Formula; Space group; Case; Functional; Calculated band-gap energy [eV]
Mg3ZnO4; Cmmm, #65; pressurized to 2 GPa; DFT (PBEsol); 3.40